Calculations on a Zn atom (neighbours O at 1.89, 1.91 and 2.20 Å; H at 1.65 Å; nearest metal Ga at 2.96 Å; 1.65 Å from the defect) at an O vacancy holding one H (charge +1; as H on metal; the missing O was bonded to 1 In, 1 Ga and 2 Zn; nearest metals Zn at 1.7 Å, Zn at 1.9 Å, Ga at 2.2 Å, In at 2.5 Å and Zn at 3.1 Å) in amorphous InGaZnO4 of low density (4.75 g/cm³) with HSE06 on r²SCAN geometries (remark: such values missed their lab check; a learned potential made the glass) yield a ⁶⁷Zn quadrupole coupling constant (C_Q) of 31.4 MHz and a quadrupolar asymmetry of 0.71.